First-principles data

hybrid DFT (HSE06) gives orthorhombic Gd₃MnO₇ [Cmcm, #63] a theoretical band gap E_g of 0.00 eV.
r2SCAN+rVV10 predicts that orthorhombic NaSi₂N₃ [Cmc2₁, #36] has a magnetization M of 0.00 μB per atom.
the RPA on formation and cohesion (on r2SCAN's orbitals) gives zircon-type YVO₄ a formation energy from exact exchange plus RPA correlation (EXX+RPA) of -3.17 eV per atom.
PBEsol+DMFT at 600 K with a fixed double counting gives cubic TiMn [Pm3̄m, #221] a magnetic-ion contribution to the states at the poorer edge of the DMFT gap (0 if there is no gap or a wide band sets it) of 0.00 %.
DFT (r2SCAN) predicts that an arsenopyrite-type FeSbS(111̄) slab (no spin) has an E_surf of 1.15 J m⁻².
DFT (r2SCAN) predicts that rhombohedral LuBi₃O₆ [R3̄, #148] has a volumetric mass density of 8.83 g/cc, a decomposition energy ΔE_d (compound minus competing phases) of 67 meV atom⁻¹ and an atomization energy per atom of 4.68 eV per atom.
r2SCAN+U predicts that Li4Ni3Ti3Nb2O16 [Cm] has a volumetric mass density of 4.35 g/cc and a decomposition energy ΔE_d (compound minus competing phases) of 36 meV atom⁻¹.
DFT (r2SCAN) gives a hexagonal SrPd₂In(101̄3) slab [P6₃/mmc, #194] an E_surf of 0.87 J m⁻².
DFT (r2SCAN) gives diamond cubic Si [Fd3̄m, #227] a magnetization M of 0.00 μB per atom.
DFT (r2SCAN) predicts that a monoclinic BaAl₄O₇(311̄) slab [C2/c, #15] has an E_surf of 1.23 J m⁻².
DFT (r2SCAN) predicts that Zr2Ge [Pnma] has an E_form of -0.72 eV per atom.
DFT (r2SCAN) predicts that an orthorhombic Cs₃AuSn₄(110) slab [Pmmn, #59] has an IP of 2.11 eV.